Computed values

Within optB88-vdW, the (100) surface of orthorhombic GeLa2S5 [Pbam, no. 55] (d_slab = 11.6 Å) (remark: doubtful: it includes the strain energy of another functional's geometry) is found to have a γ_surf of 0.73 J m-2.
The (010) surface of monoclinic Hf2S3 (hafnium sulfide) [C2/m, no. 12] (d_slab = 21.2 Å) was studied in SG4 (remark: doubtful: it includes the strain energy of another functional's geometry), where its γ_surf equals 0.74 J m-2.